First-principles data

| compound | case | functional | remark | result |
|---|---|---|---|---|
| gas-phase reaction Si(NMe2)3(OMe) → Si(NMe2)3 + OMe | - | ωB97M-V//PBE0-D3(BJ) | not checked against measurements | bond dissociation enthalpy at 298 K 509.4 kJ/mol; reaction free energy at 298 K and 1 bar 453 kJ/mol; reaction free energy at 500 K and 1 bar 414 kJ/mol; reaction free energy at 700 K and 1 bar 375 kJ/mol |
| gas-phase reaction AuMe(OH2) → AuMe + H2O | - | ωB97M(2)//PBE0-D3(BJ) | this method missed its lab check | bond dissociation enthalpy at 298 K 72.2 kJ/mol |
| gas-phase reaction Co(iPr-amd)3 → Co(iPr-amd)2 + iPr-amd | iPr-amd: N,N'-diisopropylacetamidinato | r2SCAN-D4//PBE0-D3(BJ) | not checked against measurements; the functionals disagree widely | bond dissociation enthalpy at 298 K 186.2 kJ/mol |
| gas-phase reaction SbMe2(SiH3) → SbMe2 + SiH3 | - | PBE0-D3(BJ) | - | bond dissociation enthalpy at 298 K 240.1 kJ/mol; reaction entropy at 298 K and 1 bar 154 J/(mol K) |